r²SCAN + Kubo-Greenwood on PBEsol geometries run on CuAl2 (I4/mcm), Re randomly substituted for Cu, 11.9 per 100 lattice sites, or 36% of the Cu sites, atoms at rest, averaged over directions (remark: not fully relaxed) finished: residual (zero-temperature) resistivity = 105 μΩ·cm, residual resistivity per unit defect concentration = 8.8 μΩ cm per % of sites
PBEsol + Kubo-Greenwood run on RuAl (Pm-3m), Si randomly substituted for Al, 25.0 per 100 lattice sites, or 50% of the Al sites, atoms at rest, averaged over directions finished: residual (zero-temperature) resistivity = 8.2 μΩ·cm, residual resistivity per unit defect concentration = 0.33 μΩ cm per % of sites
LDA + Kubo-Greenwood on PBEsol geometries run on Rh (Fm-3m), randomly placed Zn atoms on Rh sites, 12.0 per 100 lattice sites, atoms at rest, averaged over directions finished: residual (zero-temperature) resistivity = 36.9 μΩ·cm, residual resistivity per unit defect concentration = 3.1 μΩ cm per % of sites
LDA + Kubo-Greenwood on PBEsol geometries run on Cu (Fm-3m), Zn randomly substituted for Cu, 25.0 per 100 lattice sites, atoms at rest, averaged over directions finished: residual (zero-temperature) resistivity = 4.1 μΩ·cm, residual resistivity per unit defect concentration = 0.16 μΩ cm per % of sites
PBEsol + Kubo-Greenwood run on Al3Sc (Pm-3m), P randomly substituted for Al, 5.8 per 100 lattice sites, or 8% of the Al sites, atoms at rest, averaged over directions finished: residual (zero-temperature) resistivity = 40.1 μΩ·cm, residual resistivity per unit defect concentration = 7.0 μΩ cm per % of sites
r²SCAN + Kubo-Greenwood on PBEsol geometries run on Al (Fm-3m), randomly placed S atoms on Al sites, 2.9 per 100 lattice sites, atoms at rest, averaged over directions (remark: many defects may have changed form on relaxing) finished: residual (zero-temperature) resistivity = 12.3 μΩ·cm, residual resistivity per unit defect concentration = 4.3 μΩ cm per % of sites